## Si9C in R3m, rhombohedral
r2SCAN+rVV10+SOC results
density of states within about 0.2 eV of the Fermi level: 0.033 states/eV per atom

## Ti2Ge in I4/mmm
PBEsol results
resistivity from phonons at 300 K (in the basal plane): 60.57 μΩ cm
resistivity from phonons at 300 K (along c): 30.84 μΩ cm
electron-phonon coupling constant λ: 0.248
electrons' mean free path at 300 K: 6.360 nm